According to HSE, Nd-doped m-ZrO2 (P21/c), 18.8 cat% Nd, with 4.69% compensating O vacancies (relaxed lattice parameters and positions (zero stress), one Zr26Nd6O61 SQS, no configurational averaging) (remark: not checked against measurements) has a minimum pseudocubic lattice parameter of 5.239 Å, a length of the middle pseudocubic axis of 5.270 Å and a longest pseudocubic lattice parameter of 5.367 Å. According to HSE, O-deficient t-Hf0.75Zr0.25O2 (P42/nmc) with 1.56% of O sites vacant and uncompensated (relaxed lattice parameters and positions (zero stress), one Hf24Zr8O63 SQS, no configurational averaging) (remark: not checked against measurements) has a calculated bandgap (counting any defect levels) of 2.33 eV.